Simulation summary

When BaSrInGa (Amm2) is calculated with r2SCAN, the density of states at the Fermi level is 0.70 per eV per atom.

When SrMnFeC2 (No. 119) is calculated with r2SCAN, the density of states at the Fermi level is 0.21 per eV per atom.

We ran r2SCAN on TiFeP (No. 189) and found that its density of states at the Fermi level is 0.42 per eV per atom.

We ran r2SCAN on Sc6GeP2S3 (No. 12) and found that its density of states at the Fermi level is 0.29 per eV per atom.